Formula; Symmetry; System; Method; Remark; Result
WTiMo2S8; P-6m2; neutral Ar interstitial, 36-atom cell, from the pure elements; MACE-MPA-0 (machine-learned potential); doubtful: it includes the strain energy of another functional's geometry; formation energy 2.08 eV
ZrTi; -; (100)-cut slab, t_film ≈ 8 Å, surface ∥ parent {11-20}_hex, Nb replacing the outermost Ti; WC; -; DOS near E_F (about ±0.2 eV) 1.354 states/eV per atom
HfO2; -; (001) film, about 8 Å thick, with Si for the outermost Hf; PBE; -; EA 3.81 eV
Al3AuCo(11-20) slab; P3m1; d_slab = 4.1 Å; PBE; -; DOS near E_F (about ±0.2 eV) 0.643 states/eV per atom